| Formula | Symmetry | Functional | Result |
|---|---|---|---|
| C14H20MnN2O10 | P-1 | r2SCAN+rVV10 | elastic constant C11 34.6 GPa; elastic constant C12 12.6 GPa; elastic constant C13 12.5 GPa; elastic constant C22 20.5 GPa; elastic constant C23 22.9 GPa; elastic constant C33 83.7 GPa |
| orthorhombic YPd4Au3 | Pmma | r2SCAN meta-GGA | elastic constant C44 46.2 GPa; elastic constant C55 27.4 GPa; elastic constant C66 48.3 GPa |
| MnP-type RhSb | - | r2SCAN meta-GGA | elastic constant C11 221 GPa; elastic constant C12 137 GPa; elastic constant C13 112 GPa; elastic constant C22 219 GPa; elastic constant C23 103 GPa; elastic constant C33 187 GPa |
| cubic Co3Si | Fm-3m | r2SCAN meta-GGA | elastic constant C11 303 GPa; elastic constant C12 187 GPa; elastic constant C44 150 GPa |